First-principles data

- clean Ru(0001), bis(acetylacetonato)dicarbonylruthenium adsorbed on a full inhibitor layer of (dimethylamino)trimethylsilane (bound by SiMe3(NMe2) → SiC5H14N* + ½ H2; 1.9 per nm²), supercell area of 1.57 nm²: r²SCAN+rVV10 (remark: the inhibitors move aside, over an unknown barrier) shortest oxygen–ruthenium distance, from the molecule to the surface 2.10 angstrom, shortest carbon–ruthenium distance, from the molecule to the surface 1.98 angstrom, height of the precursor's Ru relative to the undisturbed layer's topmost non-H atom -1.8 angstrom, adsorbate net charge from Bader analysis -1.54 e